DFT results

MoAs (space group P6$_{3}$/mmc) was studied in LDA (remark: doubtful: it includes the strain energy of another functional's geometry), where its ΔH$_{f}$ equals -0.24 eV per atom. HfSiGe2 (space group P-4m2) was studied in GGA-PBEsol (remark: doubtful: it includes the strain energy of another functional's geometry), where its ΔH$_{f}$ equals 0.42 eV per atom. Within LDA, CdCl$_{2}$ (space group Fm-3m) is found to have a ΔH$_{f}$ of -1.31 eV per atom. Measurements on CdCl2 (CdCl2 type, R-3m) find a formation enthalpy of -93.6 kcal/mol (298 K). Within GGA-PBEsol, Mn$_{2}$Ir$_{3}$Au$_{3}$ (space group P-4m2) is found to have a ΔH$_{f}$ of 0.09 eV per atom. Within GGA-PBEsol, ordered Hf$_{0.25}$Ti$_{0.75}$O$_{2}$ (space group Cm) is found to have a ΔH$_{f}$ of -3.18 eV per atom. Ga$_{3}$P$_{2}$As (space group Imm2) was studied in GGA-PBEsol, where its ΔH$_{f}$ equals -0.37 eV per atom. Within PBE+U, double perovskite BaLaMn$_{2}$O$_{6}$ is found to have a ΔH$_{f}$ of -2.76 eV per atom. Within r2SCAN+D3(BJ), PbSnBr$_{6}$ (space group P312) is found to have a ΔH$_{f}$ of -1.05 eV per atom. Sn3CGe2 (space group I-4m2) was studied in PBE+D3(BJ)+SOC (remark: doubtful: it includes the strain energy of another functional's geometry), where its ΔH$_{f}$ equals 0.45 eV per atom. YSc$_{2}$N$_{3}$ (space group P4/mmm) was studied in r²SCAN, where its ΔH$_{f}$ equals -2.08 eV per atom. Within MS2, ordered In$_{0.5}$Ga$_{0.5}$Sb (space group P3m1) is found to have a ΔH$_{f}$ of -0.08 eV per atom. IrNi$_{3}$Si$_{2}$ (space group P-3m1) was studied in GGA-PBE, where its ΔH$_{f}$ equals -0.51 eV per atom.